Crystal  Case  Theory  Remark  O K-edge absorption onset at a cross section of 0.25 Mb [eV]  Center of gravity of the O K-edge absorption from 528 to 548 eV [eV]  E_peak of the O K-edge absorption (single peak) [eV]
a-InGaZnO₄ at a low density of 4.75 g/cm³  mean spectrum of 32 random O atoms, defect-free, 1 eV broadening, energy scale calibrated to ZnO's measured peak  LAK with a full core hole on r2SCAN geometries  such values missed their lab check; a learned potential made the glass  531.65  538.45  534.5